First-principles data

compound	case	method	remark	interlayer shear mode of rigid layers [cm-1]
bilayer of GaSe-type GaInSe2 (Se-In-Ga-Se from the bottom) on GaSe-type GaInSe2 (Se-Ga-In-Se from the bottom) in AbbA BaaB stacking	sites labeled bottom to top, uppercase for anions and lowercase for cations	r2SCAN+rVV10	not checked against measurements; rough, as the fitted sliding curve is poor	12.0